First-principles data

According to HISS, Zr substituting for Al near the a-ZrO2/a-Al2O3 interface (at a depth of 1.0 Å in amorphous Al2O3 from interface 1, 5-fold coordinated by O) (remark: one site in one model; a metastable level in HSE06; the glass itself may hold the carrier; the same calculation in HSE06 missed its lab check) has an E(+1/0) − E_V, with E_V of amorphous ZrO2 of 5.46 eV.